Formula  Space group  System  Functional  Remark  Result
CH₃CH₂OH adsorbed on the Ir(111) surface with 1.9 preadsorbed EtCp ligands per nm²  -  periodic surface cell of 1.61 square nanometres  rev-vdW-DF2  this method missed its lab check on clean surfaces; the clean surface's cell may differ in width; it binds differently on the clean surface  shift in adsorption energy vs. the clean surface (positive if weaker) 0.11 eV
transition state of the gas-phase oxidative addition Rh(MeCp) + CH4 → RhH(MeCp)(CH3)  -  2-step triplet route, step 2  ωB97X-D3(BJ)  -  d(C–H) for the bond broken by the reaction 1.86 Å; bond order (Mayer) of the C–H bond broken on going from reactants to products 0.25; Rh-C bond distance (bond that forms during the reaction) 2.06 Å; Rh-C MBO (bond formed on reaction) 0.87; Rh-H bond distance (bond that forms during the reaction) 1.55 Å; Rh-H MBO (bond formed on reaction) 0.74
uncovered (110) face of molybdenum  -  band of the N-N stretch of NH2 bonded to Mo and N (mixed with the skeletal bend at Mo bonded to 10 Mo and N; one mode per cell) at the reacting site after the step N2H4 → NHNH2* + H* (N2H4 dissociates at a bond to H), slab model with a cell area of 1.1 nm²  rev-vdW-DF2  such values missed their lab check in r2SCAN+rVV10; the product may have lower forms  harmonic vibrational frequency 877 1/cm
monoclinic ZrO₂  P2₁/c, no. 14  gallium–nitrogen defect pair (Ga_Zr–N_O), ground-state structure at each charge state q  DD-r2SCAN  the supercell may bias an open shell's anisotropy; not checked against measurements  rate of change of the formation energy with equibiaxial tensile strain in (001), charge +3, Fermi level at the top of the valence band -65 meV/%; formation energy strain slope, uniaxial tension ∥ [100], q = +3, E_F − E_VBM = 0 11 meV/%
hafnium zirconium oxide (HfZrO₄)  Cmmm, no. 65  platinum interstitial defect  r²SCAN  -  nearest-neighbour Pt–O distance, charge state +2 2.00 Å; nearest-neighbour Pt–O distance, charge state -2 2.30 Å; nearest-neighbour Pt–O distance, charge state -4 2.27 Å
cubic diamond (C)  -  arsenic–hydrogen defect pair (As_C–Hᵢ), net magnetization 0 μB (q = +2), 1 μB (q = +1)  HSE  the pair isn't bound at some charges; the carrier changes its orbital on the way; one vibration describes it poorly; such barriers missed their lab check, and real ones can be far lower  classical hole capture barrier at charge +1 from the configuration coordinate diagram 0.35 eV
amorphous In-Ga-Zn oxide (In:Ga:Zn = 4:1:1)  -  O atom (bonded to 3 In; to 4 In without the defect; 3.67 Å from the defect) at interstitial H (charge -1; as a hydroxyl; nearest metals Ga at 2.4 Å, In at 2.7 Å, In at 2.7 Å, In at 2.9 Å and In at 3.1 Å)  r²SCAN  not checked against measurements; a learned potential made the glass; metals trap two of the electrons, and in HSE06 such forms are almost never as stable as charge +1; includes a lasting rearrangement of the glass; without the cell's charged background, about 0.2 eV higher per unit of positive charge; with the core hole its sign may differ  initial-state O 1s binding energy relative to the average for oxygen in the defect-free film 0.33 eV; initial-state contribution to the O 1s binding energy shift, referenced to the same atom with no defect present -0.13 eV
a-SiO₂ (normal density, bond-switching model)  -  one Xe atom, at one cell's bottleneck, in a ring of 7 Si and 7 O atoms, centred 2.19 Å from the nearest atom of the undisturbed glass, closest contact Xe to O 2.77 Å  r2SCAN+rVV10  not checked against measurements; the glass is a bond-switching model  activation energy for permeation, from the gas phase to the top of the easiest path through the glass 3.22 eV; diffusion barrier (highest point on the lowest-barrier path through the glass, relative to the lowest-energy site) 3.57 eV; zero-point energy (ZPE) correction to the energy barrier for permeation 0.02 eV
4H-SiC  P6₃mc, no. 186  chlorine–hydrogen defect pair (Cl_C–Hᵢ), hexagonal C site, spin moment 0 μB in charge state 0 and 1 μB in charge state -1  DD-r2SCAN  depends on the cell's size  ΔQ in the one-dimensional configuration coordinate diagram (0/-1) 1.52 amu^½ Å; largest atomic displacement between the 0 and -1 charge states 0.26 Å
Si₃N₄/GaN stack with interfaces on the polar GaN faces  -  Ga atom (bonded to 3 N at 1.87 to 1.89 Å and 1 H at 1.95 Å; bonded to the added H; 3.3 Å into the GaN from the interface at the N face (000-1) of GaN) at interstitial H (charge +1; 5.2 Å into the GaN from the interface at the N face (000-1) of GaN) in a stack  PBEsol ΔSCF on HSE06 geometries  atoms' shifts narrowly missed their lab check; one small model of the interface  Ga 2p binding energy shift referenced to the average in the interior of defect-free GaN 1.21 eV; gallium 2p chemical shift excluding final-state screening, referred to the average photoemission line inside the GaN without the defect 1.32 eV; final-state shift ΔE_fin(Ga 2p) relative to the defect-free GaN interior mean -0.11 eV
cubic Y₂O₃  -  fluorine–nitrogen defect pair (F_O–N_O), charge +1, spin 1/2, about C1 symmetry, nucleus: Y with 5 O at 2.21 to 2.32 Å and 1 N at 2.48 Å, 2.48 Å from the atom with the most spin  r2SCAN on HSE06 geometries  -  Voronoi atomic spin population ρ 0.032 electrons
Al(CH₃)₂ adsorbed on the Al/Ni-terminated (110) surface of NiAl precovered with 3.0 Me-amd per nm²  -  1.64 nm² cell, Me-amd: N,N'-dimethylacetamidinate  RPBE//rev-vdW-DF2  the same calculation in rev-vdW-DF2 missed its lab check on clean surfaces  formation energy referenced to solid Al and gas-phase CH₄ and H₂ 2.72 eV